TlAsO₃ in R-3 was studied in the learned potential PET-MAD, at its own relaxed structure and not DFT's, where its MLIP-relaxed volume equals 19.02 Å^3/atom, its ML-potential energy of formation for structures optimised with the same potential equals -1.219 eV/atom and its MLIP energy above competing phases (MLIP-relaxed structures) equals 42 meV atom⁻¹.